According to DFT-HSE06, an osmium dopant on a titanium site (Os_Ti) in tetragonal SrTiO3 (I4/mcm) (charge +2, spin 1, about C1 symmetry, nucleus: Sr with 12 O at 2.66 to 2.88 Å, 3.42 Å from the atom with the most spin, mean of 2 alike) (remark: some of the distortion may be the host's own; the isotropic part lacks core polarization) has a strontium-87 hyperfine tensor eigenvalue closest to zero of -0.37 MHz, a ⁸⁷Sr A-tensor principal component (second largest in magnitude) of -0.48 MHz and a ⁸⁷Sr principal hyperfine coupling constant of largest magnitude of -0.79 MHz.